Calculated properties

## Cd₈S₂O₃SeTe₂ (Pmm2)
PBEsol results
V/N: 23.4 Å³/atom